Computed values

Q: What does LDA give for Sn2GeSi21 (#35) (remark: doubtful: it includes the strain energy of another functional's geometry)?
A: The energy relative to the composition-weighted average of GeSi7 and SnSi7 in their Cmm2 forms is 2.085 meV/atom.